## TlCdB5O10 (space group P21/c)
r2SCAN results
shear modulus μ: 57 GPa
Young's modulus E: 147 GPa